compound, space group, system, theory, WF [eV]
PrCu2Si2, I4/mmm, (112) surface, DFT-r2SCAN, 4.1
FeNiSi2(100) slab, P21, spin-restricted, DFT-r2SCAN, 4.6
PrPd2Ag7(113) slab, P4/mmm, -, DFT-r2SCAN, 3.9
Nb6GaTe, Pm-3, (211) surface, DFT-PBEsol, 3.9